MACE-MPA-0 (machine-learned potential) predicts that NiIrGe₂ (Pmn2₁) has a polycrystalline shear modulus in the Voigt-Reuss-Hill approximation of 61.15 GPa and an E_VRH of 161.5 GPa.